Calculated properties

Task: estimate the rVV10 result for the neutral I self-interstitial in orthorhombic Br2 I1 Ti1 (Amm2, No. 38) (vs. pure elements, 32 atoms/cell).
Answer: energy of formation 0.9 eV

Task: estimate the r²SCAN+SOC result for a neutral Y vacancy (next to 8 Pt, 2 Sc and 4 Y) in Y5ScPt6 (C2/m) (24-atom cell, from the pure elements) (remark: doubtful: it includes the strain energy of another functional's geometry).
Answer: energy of formation 2.2 eV

Q: What does DFT-r2SCAN give for a neutral Ni monovacancy (site 3 of 3) in trigonal Ge4 Ni3 Pt1 Ru3 (P3m1, No. 156) (vs. pure elements, 33 atoms/cell)?
A: The energy of formation is 0.2 eV.

Task: estimate the r²SCAN+SOC result for a neutral N monovacancy (site 3 of 3) in monoclinic Mo1 N8 W7 (P2, No. 3) (vs. pure elements, 32 atoms/cell) (remark: doubtful: it includes the strain energy of another functional's geometry).
Answer: energy of formation -0.1 eV

Q: What does vdW-DF-cx give for a neutral Ga monovacancy (site 2 of 3) in monoclinic Al3 Ga3 N5 P1 (Pm, No. 6) (vs. pure elements, 24 atoms/cell) (remark: doubtful: it includes the strain energy of another functional's geometry)?
A: The energy of formation is 1.8 eV.

Q: What does PET-OMat-S (machine-learned potential) give for a neutral S monovacancy (site 1 of 4) in monoclinic K1 S8 V5 (C2/m, No. 12) (vs. pure elements, 28 atoms/cell)?
A: The energy of formation is 2.5 eV.

Task: estimate the SevenNet-l3i5 (machine-learned potential) result for a neutral Al monovacancy (site 1 of 3) in monoclinic Al6 As5 P1 (C2, No. 5) (vs. pure elements, 48 atoms/cell).
Answer: energy of formation 2.4 eV

Task: estimate the DFT-PBEsol result for the neutral Se self-interstitial in tetragonal Hg2 Se3 Te1 Zn2 (P-4m2, No. 115) (vs. pure elements, 32 atoms/cell) (remark: doubtful: the cell, or its vacuum, may be too small for this result).
Answer: energy of formation 1.1 eV

Q: What does DFT-r2SCAN give for neutral interstitial O in hexagonal Al1 B8 Ta3 (P6/mmm, No. 191) (vs. pure elements, 48 atoms/cell) (remark: doubtful)?
A: The energy of formation is -0.5 eV.

Q: What does MACE-MPA-0 (machine-learned potential) give for a neutral Sn-on-Ge antisite in SnGeTe3 (P-31m) (30-atom cell, from the pure elements) (remark: doubtful: it includes the strain energy of another functional's geometry)?
A: The energy of formation is 0.1 eV.

Task: estimate the DFT-r2SCAN result for a neutral Sn vacancy (site 2 of 2) in Ag12InSn3 (P4/mmm) (32-atom cell, from the pure elements).
Answer: energy of formation 0.5 eV

Task: estimate the optPBE-vdW result for a neutral Ge-on-Si antisite in orthorhombic Ge2 Si1 Sn1 (Pmc2<sub>1</sub>, No. 26) (vs. pure elements, 32 atoms/cell) (remark: doubtful: it includes the strain energy of another functional's geometry).
Answer: energy of formation 0.0 eV

Task: estimate the DFT (LDA) result for a neutral Ga-on-Mg antisite in rhombohedral Ca2 Ga1 Mg3 (R-3m, No. 166) (vs. pure elements, 24 atoms/cell) (remark: doubtful: it includes the strain energy of another functional's geometry).
Answer: energy of formation -0.4 eV

Task: estimate the PET-MAD-S 1.6 (machine-learned potential) result for a neutral Ru-on-vanadium antisite (next to 8 V) in cubic Ru1 V7 (Im-3m, No. 229) (supercell size: 32 atoms, chemical potential limit: Ru-rich).
Answer: energy of formation -1.4 eV

Task: estimate the r²SCAN+D3(BJ) result for a neutral Te monovacancy (site 2 of 8) in trigonal Bi4 Sb2 Se1 Te8 (P3m1, No. 156) (vs. pure elements, 45 atoms/cell).
Answer: energy of formation 1.9 eV

Q: What does PET-MAD-S 1.6 (machine-learned potential) give for a neutral Ru monovacancy (next to 9 Al, 1 Ni and 4 Ru) in orthorhombic Al6 Ni1 Ru3 (Amm2, No. 38) (vs. pure elements, 30 atoms/cell)?
A: The energy of formation is 1.9 eV.